Simulation summary

Task: estimate the DFT-r2SCAN result for V(Sn)^0 in ScSnO2 in R-3m (28-atom host supercell).
Answer: average DOS within approximately ±0.4 eV of the Fermi level 0.095 states/eV per atom

Task: estimate the DFT-HSE06 result for P(i)^0 in HfPTe in C2/m (30-atom host supercell).
Answer: average DOS within approximately ±0.4 eV of the Fermi level 0.181 states/eV per atom

Q: What does DFT (LDA) give for the (100) facet of InGa2Al2P5 in I-4m2 (thickness t = 7.8 Å)?
A: The electron affinity (EA) is 4.4 eV.

Q: What does DFT-r2SCAN give for Hg(Cd) in cubic perovskite CsCdF3 (substitution level 1/7) (remark: doubtful)?
A: The ΔE_sub is 2.7 eV.

Task: estimate the DFT-PBEsol result for CaHf2Ir2 in Fmmm.
Answer: average DOS within approximately ±0.4 eV of the Fermi level 0.600 states/eV per atom

Q: What does MACE-MPA-0 (machine-learned potential) give for TiRu4Ge3 in I4/mmm (remark: without LO-TO splitting)?
A: The highest phonon wavenumber at q = 0 (without LO–TO splitting) is 287 cm⁻¹.

Q: What does DFT-HSE06 give for As substituting for S in MgAg2SnS4 in P-42m (1 in 16)?
A: The lattice parameter a is 5.663 Å, the cell parameter along the c axis is 6.048 Å, the average bond length at the dopant site (4 nearest neighbors) is 2.579 Å and the volume change per atom is 0.706 %.

Q: What does DFT-HSE06 give for Ga(Ge) (site 1 of 2) in La8Ge5Bi in I-4 (substitution level 1/10)?
A: The average DOS within approximately ±0.4 eV of the Fermi level is 0.470 states/eV per atom.